DFT results

CF2 on a graphite(0001) slab, molecularly adsorbed at 0.77 per nm² / r²SCAN+rVV10 / nearest nonbonded approach of adsorbate C to surface C 2.96 angstrom / maximum change in C–F bond length upon adsorption 0.004 angstrom